Calculated properties

r²SCAN predicts that a Ga atom (with a share of the trapped electrons; neighbours O at 1.86, 1.92 and 1.99 Å; nearest metal In at 2.73 Å; 1.74 Å from the defect) at an O vacancy holding one H (charge -1; as H on metal; the missing O was bonded to 2 In and 1 Ga; nearest metals Ga at 1.7 Å, In at 1.8 Å, In at 2.2 Å, Ga at 3.3 Å and Zn at 3.5 Å) in amorphous InGaZnO4 (cooled at 3 K/ps) (remark: a learned potential made the glass; it may ionize in a larger cell; metals trap two of the electrons, and in HSE06 such forms are almost never as stable as charge +1) has a ns(defect) − ns(no defect) within the same atom's sphere of 0.13.